Computed values

* zinc-blende SiC, N(C)–B(C) center, 3C polytype, charge +1, spin 1/2, about Cs symmetry, nucleus: Si with 4 C at 1.88 to 1.90 Å, 4.76 Å from the atom with the most spin, mean of 2 alike: r²SCAN on HSE06 geometries (remark: the isotropic part lacks core polarization) isotropic ²⁹Si hyperfine coupling a -1.80 MHz, axial ²⁹Si hyperfine coupling b (A∥ = a + 2b) -2.65 MHz
* monoclinic HfO2 in P21/c, Ta(Hf)–N(O) center, 0 charge state, on the oxygen site with 4 hafnium neighbors between 2.14 and 2.25 Å: r²SCAN (remark: such values missed their lab check) initial-state O 1s binding-energy shift from the perfect crystal (mean over 2 atoms 3.3 Å from the defect's centre) -0.04 eV, initial-state O 1s binding-energy shift from the perfect crystal (one atom 3.4 Å from the defect's centre) -0.02 eV, initial-state O 1s binding-energy shift from the perfect crystal (one atom 3.7 Å from the defect's centre) -0.03 eV, initial-state O 1s binding-energy shift from the perfect crystal (one atom 4.7 Å from the defect's centre) -0.11 eV
* amorphous In-Ga-Zn oxide (In:Ga:Zn = 1:3:6), O atom (bonded to 2 In and 1 Ga; 1.66 Å from the defect) at interstitial H (charge -1; as a hydroxyl; nearest metals Ga at 2.5 Å, Zn at 2.5 Å, In at 3.0 Å, In at 3.0 Å and Ga at 3.0 Å): r²SCAN (remark: such values missed their lab check; a learned potential made the glass; it may ionize in a larger cell; metals trap two of the electrons, and in HSE06 such forms are almost never as stable as charge +1) quadrupole coupling C_Q of ¹⁷O 2.61 MHz, field-gradient asymmetry η 0.57
* solid Mg(C14H29OSi2)2 (C14H29OSi2 has SMILES C[Si](C)(C)[CH-]C=C(CC1CCCO1)[Si](C)(C)C), molecular crystal, space group Pccn, 4 formula units per primitive cell: PBE0-D4//rev-vdW-DF2 (remark: the same calculation in rev-vdW-DF2 missed its lab check on differences between like compounds) static sublimation energy (no vibrations) 149.9 kJ/mol, sublimation enthalpy at 298 K (estimated as the static energy minus 2RT) 145.0 kJ/mol, D4 dispersion part of the static sublimation energy 163.1 kJ/mol
* gaseous CdMe2, name: dimethylcadmium: binary-encounter-Bethe (BEB) theory on G0W0 levels//ωB97X-D3(BJ) (remark: this method missed its lab check) peak total electron-impact ionization cross section 11.6 Å²
* LiTaO3 in R3c, isostructural with LiNbO3, stretched biaxially to equal strains in the (0001) plane, thickness free to change: r²SCAN (remark: the structure may change to another form before the highest stress; past the first instability in r2SCAN) strain normal to the plane (at 14.5% biaxial strain) -4.0 %, strain normal to the plane (at 15% biaxial strain) -4.3 %, strain normal to the plane (at 16% biaxial strain) -4.6 %, strain normal to the plane (at 18% biaxial strain) -5.8 %, strain normal to the plane (at 20% biaxial strain) -6.6 %, strain normal to the plane (at 22% biaxial strain) -7.1 %
* wurtzite ZnO, Mn(Zn) center, charge state 0, 5 unpaired spins, defect concentration 1e20 cm⁻³: PBEsol (partly with r²SCAN force constants) + T-matrix and Boltzmann transport (remark: the same calculation in r2SCAN missed its lab check; leaves out scattering by the defect's spin or reorientation) mean phonon-defect scattering rate from the mass change alone (1.5 THz) 0.026 ns⁻¹, mean phonon-defect scattering rate from the mass change alone (2 THz) 0.094 ns⁻¹, mean phonon-defect scattering rate from the mass change alone (3 THz) 1.3 ns⁻¹, mean phonon-defect scattering rate from the mass change alone (4 THz) 2.4 ns⁻¹
* Al4Sb3As in P-43m, Cr(i) center, ordered phase of the alloy: HSE06 distance from the Cr atom to its nearest neighbour, Al (charge +2) 2.83 Å, distance from the Cr atom to its nearest neighbour, Al (charge +1) 2.80 Å
* NiAl in Pm-3m, atomic F_ads on the (110) face, unreconstructed vicinal (5 4 -1) face with terraces 10.5 Å across, ledges along [1-11] decorated with one F per 9.9 Å, each binding to 1 Al of the edge row: RPBE on rescaled PBEsol geometries (remark: not checked against measurements) energy relative to its best terrace site -0.56 eV
* sapphire (Al2O3), Zr(Al)–Zn(Al) center, charge +1, spin 1/2, about C1 symmetry, nucleus: O with 4 Al at 1.88 to 2.04 Å, 2.42 Å from the atom with the most spin: HSE06 net p spin on the atom (in its PAW sphere) 0.167 electrons
* cubic ZnSe, V(Zn) center, overall spin moment 1 μB when the defect charge is +1, 0 μB when it is 0: HSE06 (remark: the same atoms are lower as another defect; from an extrapolated curve; such values missed their lab check) relaxation energy (charge +1, from the geometry of charge 0) 0.21 eV, Huang Rhys factor (charge +1, from the geometry of charge 0) 17
* indium zinc oxide (amorphous, 1 In per 5 Zn), Zn atom (bonded to 4 O at 1.94 to 2.13 Å), defect-free, melt-quenched sample 5: HSE06 on r²SCAN geometries (remark: such values missed their lab check; a learned potential made the glass) quadrupole coupling C_Q of ⁶⁷Zn 26.8 MHz
* Si4O5N2/Si(001) stack, Si atom (bonded to 2 O at 1.64 to 1.65 Å and 2 Si at 2.28 to 2.32 Å; bonded to the added O; 1.2 Å into the Si from the interface) at interstitial O (charge 0; 0.5 Å into the Si from the interface) in a stack: HSE06 ΔSCF (remark: atoms' shifts narrowly missed their lab check; one small model of the interface; the frozen core made Si's shifts 12% too large in test molecules) core-level Si 2p binding-energy shift (relative to the same atom without the defect) 0.67 eV
* bulk AlSb (F-43m) in which 1.56% of the aluminum sites are occupied by cadmium (impurity density 2.7×10²⁰ cm⁻³), periodic dopant array, charge state q = 0, cell fixed to the undoped r2SCAN+rVV10 lattice, no SOC: TASK on r²SCAN geometries (remark: the same calculation in HSE06 missed its lab check) optical effective mass (undoped host with as many holes in rigid bands) 0.394 m_e, unscreened plasma energy (undoped host with as many holes in rigid bands) 0.967 eV
* silicon dangling bond with two Si neighbors and one O neighbor, near the interface between Si(001) and HfSiO4, 0.6 Å into the Si from interface 2, the lower (001) face of Si against HfSiO4, total charge 0, reaction: Si-H + HF → Si-F + H2: RPBE (remark: one path at one site in one model; an end point may not be fully relaxed; more than one step, with one saddle converged; HSE06 and r2SCAN have different tops; not checked against measurements) energy of the transition state relative to the neutral passivated site alone and HF in the gas 1.56 eV
* MoP in P-6m2, isolated [0001] nanowire with a diameter of 2.05 nm, made, Mo37P36 per period, 73 atoms in total: RPBE on rescaled r²SCAN geometries (remark: functionals differ widely on its moments; its moments gain little, and may vanish with more k-points) density of states at the Fermi level 0.629 states/(eV atom)